α-cristobalite SiO2(101) with 4.9 single silanols per nm², reaction O-Zr(NMe2)(OH)2* + H2O → O-Zr(OH)3* + HNMe2 (co-reactant's ligand exchange; following O-H* + Zr(NMe2)4 → O-Zr(NMe2)3* + HNMe2 and then O-Zr(NMe2)3* + H2O → O-Zr(NMe2)2(OH)* + HNMe2 and then O-Zr(NMe2)2(OH)* + H2O → O-Zr(NMe2)(OH)2* + HNMe2; the grafted Zr is bonded to one O and one OH of the surface), 1.63 nm² cell | rev-vdW-DF2//r2SCAN+rVV10 (remark: not checked against measurements) | energy of adsorption of the unreacted species (exothermic taken as negative) -0.81 eV | reaction energy after byproduct desorption, relative to the separated reactants -0.51 eV | pre-desorption reaction energy E_rxn (vs. separated reactants) -1.48 eV | desorption energy of the gaseous byproduct 0.97 eV